## low-density amorphous InGaZnO4 (5.53 g/cm³), In atom (with a share of the trapped electrons; neighbours O at 2.18, 2.18, 2.22, 2.28 and 2.46 Å; nearest metal Zn at 2.89 Å; 3.85 Å from the defect) at interstitial H (charge -1; as a hydroxyl; nearest metals Ga at 2.3 Å, Zn at 2.4 Å, Zn at 2.7 Å, Ga at 2.8 Å and In at 2.9 Å)
r2SCAN results
remark: such values missed their lab check, which had only other elements; a learned potential made the glass; metals trap two of the electrons, and in HSE06 such forms are almost never as stable as charge +1
¹¹⁵In NQCC (C_Q): 202 MHz
electric-field-gradient (EFG) asymmetry η: 0.15

## amorphous 2:1:3 indium-gallium-zinc oxide, In atom (bonded to 6 O at 2.11 to 2.52 Å), melt-quench model no. 1, without defects
r2SCAN results
remark: such values missed their lab check, which had only other elements; a learned potential made the glass; the sign means little, as η is near 1
¹¹⁵In NQCC (C_Q): -184 MHz
electric-field-gradient (EFG) asymmetry η: 0.95

## a-In-Ga-O (cation ratio In:Ga = 1:1), In atom (bonded to 6 O; 3.85 Å from the defect) at an O vacancy holding two H (charge 0; as two H on metals; the missing O was bonded to 1 In and 2 Ga; nearest metals Ga at 1.9 Å, Ga at 2.0 Å, In at 2.2 Å, In at 3.2 Å and Ga at 3.2 Å)
HSE06 on r2SCAN geometries results
remark: such values missed their lab check, which had only other elements; a learned potential made the glass
¹¹⁵In NQCC (C_Q): 134 MHz

## amorphous 3:1:1 indium-gallium-zinc oxide, In atom (bonded to 5 O; 3.92 Å from the defect) at interstitial H (charge -1; as H on metal; nearest metals Zn at 1.7 Å, In at 1.9 Å, Zn at 2.5 Å, Ga at 3.0 Å and In at 3.1 Å)
HSE06 on r2SCAN geometries results
remark: such values missed their lab check, which had only other elements; a learned potential made the glass; usually not the lowest form at this charge
¹¹⁵In NQCC (C_Q): -401 MHz